We ran PBEsol+D3(BJ) on CuGaSTe (R3m) (uniaxial strain ε = +2% along [0001]) and found that its E(ε) − E(0) is 2.846 meV/atom and its stress along the uniaxial loading direction (positive for tension) is 2.123 GPa.
When RuPtCu2Al8 (C222) (-1.5% biaxial strain in the (001) plane) is calculated with PET-MAD-S 1.6 (machine-learned potential), the E(ε) − E(0) is 3.980 meV/atom and the half-trace of the in-plane stress tensor (compression negative) is -2.876 GPa.
We ran rigid-ion Morse (force field) on Mg$_{3}$ZnO$_{4}$ (Pmm2) (+1.5% biaxial strain parallel to (010)) and found that its E(ε) − E(0) is 3.913 meV/atom and its half-trace of the in-plane stress tensor (compression negative) is 3.603 GPa.
We ran DFT (PBEsol) on HfMoSi (Pnma) (biaxially strained by +4.5% in the (001) plane, cell otherwise fixed) and found that its E(ε) − E(0) is 84.33 meV/atom and its half-trace of the in-plane stress tensor (compression negative) is 16.91 GPa.
We ran SevenNet-l3i5 (machine-learned potential) on SnGeSi$_{2}$O$_{8}$ (Cmm2) (+1.6% biaxial strain parallel to (100)) and found that its E(ε) − E(0) is 8.745 meV/atom and its half-trace of the in-plane stress tensor (compression negative) is 8.952 GPa.
We ran SevenNet-0 (machine-learned potential) on Mg$_{4}$SSe$_{3}$ (Pm) (uniaxial strain ε = -3.6% along [001]) and found that its E(ε) − E(0) is 5.119 meV/atom and its stress along the uniaxial loading direction (positive for tension) is -1.701 GPa.
When Mo$_{2}$SiGe$_{3}$ (Pm) (+1% biaxial strain parallel to (001)) is calculated with PET-OMat-S (machine-learned potential), the E(ε) − E(0) is 2.832 meV/atom and the half-trace of the in-plane stress tensor (compression negative) is 2.863 GPa.
When Sr$_{2}$MgGe$_{2}$O$_{7}$ (P-42$_{1}$m) (uniaxially strained by +1% along [001], zero transverse strain) is calculated with DFT (PBEsol), the E(ε) − E(0) is 0.450 meV/atom and the stress along the uniaxial loading direction (positive for tension) is 1.319 GPa.
We ran PBE+D3(BJ) on WSTe (P-6m2) (+1.2% biaxial strain parallel to (0001)) and found that its E(ε) − E(0) is 3.829 meV/atom and its half-trace of the in-plane stress tensor (compression negative) is 2.581 GPa.
When W$_{2}$MoSi$_{6}$ (C222) (-1% biaxial strain parallel to (010)) is calculated with PET-MAD-S 1.6 (machine-learned potential), the E(ε) − E(0) is 4.067 meV/atom and the half-trace of the in-plane stress tensor (compression negative) is -4.914 GPa.
We ran DFT-LDA on Si3Ge5 (P-43m) (-1% biaxial strain in the (001) plane) and found that its E(ε) − E(0) is 2.089 meV/atom and its half-trace of the in-plane stress tensor (compression negative) is -1.633 GPa.
When LiAgSe (P4/nmm) (+2% biaxial strain in the (001) plane) is calculated with DFT (PBEsol), the E(ε) − E(0) is 3.628 meV/atom and the half-trace of the in-plane stress tensor (compression negative) is 1.624 GPa.
When MgSnAs$_{2}$ (R3m) (uniaxial strain ε = -1.5% along [11-20]) is calculated with PET-MAD-S 1.6 (machine-learned potential), the E(ε) − E(0) is 1.132 meV/atom and the stress along the uniaxial loading direction (positive for tension) is -0.888 GPa.
When SrPbZr2O6 (I-42m) (-3% biaxial strain in the (001) plane) is calculated with MACE-MPA-0 (machine-learned potential), the E(ε) − E(0) is 21.90 meV/atom and the half-trace of the in-plane stress tensor (compression negative) is -8.275 GPa.
We ran SevenNet-0 (machine-learned potential) on AuGaSeTe (R3m) (-0.5% biaxial strain parallel to (0001)) and found that its E(ε) − E(0) is 0.383 meV/atom and its half-trace of the in-plane stress tensor (compression negative) is -0.431 GPa.
When Mg$_{4}$Zn$_{3}$O$_{7}$ (Cm) (uniaxial strain ε = +3% along [001]) is calculated with rigid-ion Morse (force field), the E(ε) − E(0) is 7.262 meV/atom and the stress along the uniaxial loading direction (positive for tension) is 8.463 GPa.